Calculated properties

- clean Ir(111), surface Ir atom (bonded to 9 Ir, and to C and 2 Co of the adsorbate; level with the adsorbate-free surface's top heavy atom) beside reacted dicobalt hexacarbonyl tert-butylacetylene (split into C10H9Co2O4 (on Ir), 2 × CO (on Ir) and H (on Ir)), at a coverage of 0.63/nm²: PBEsol ΔSCF on r2SCAN+rVV10 geometries (remark: its lab check passed, but had no case like this; other products may be lower) core-level Ir 4f7/2 binding energy (from the Fermi level, calibrated to one measured line) 60.83 eV, core-level Ir 4f7/2 binding-energy shift (relative to the substrate's own line) 0.02 eV